compound	case	functional	remark	Hf 4f7/2 XPS binding energy referred to the vacuum level of the surface before adsorption and calibrated to a single measured peak [eV]
(001) facet of monoclinic-phase HfO₂, fluorinated to 7.6 bridging F per nm²	surface Hf atom (bonded to 4 O and 2 F, and to F of the adsorbate; 0.9 Å below the adsorbate-free surface's top heavy atom) beside reacted HF (split into F (on Hf) and H (on O)), coverage 0.95 per nm²	HSE06 ΔSCF on r2SCAN+rVV10 geometries	its lab check passed, but had no case like this; one of several forms of this termination; the surface is metastable, as it has a lower form; its calibration, in a metal, may not carry over; other products may be lower; less sure for a transition metal in a compound	23.12
(101) surface of α-cristobalite SiO₂ with a single-silanol density of 4.9 nm⁻²	Hf atom (in Cl2H3HfN2; bonded to 2 N and 2 Cl, and to 2 O of the surface) of the adsorbed product of the step O-HfCl3* + N2H4 → O-HfCl2(NHNH2)* + HCl (earlier: HfCl4 binds at O-H and loses Cl as HCl), coverage 0.61 per nm²	HSE06 ΔSCF on r2SCAN+rVV10 geometries	its lab check passed, but had no case like this; its calibration, in a metal, may not carry over; the product may have lower forms; less sure for a transition metal in a compound	22.64